| Compound | System | Functional | Remark | ΔE_rxn for passivation at E_F = (E_C + E_V)/2 of GaN (molecular F2 reservoir, negative = exothermic) [eV] | Passivation ΔE (exothermic negative) for reaction with HF giving off 1/2 H2, Fermi level at gap center of GaN [eV] |
|---|---|---|---|---|---|
| nitrogen vacancy with an added fluorine atom near the interface of Si3N4 deposited on the polar faces of GaN | depth 6.0 Å in the GaN, N-polar (000-1) face against Si3N4, interface 2 | HSE | one site in one model; not checked against measurements | -4.11 | -1.20 |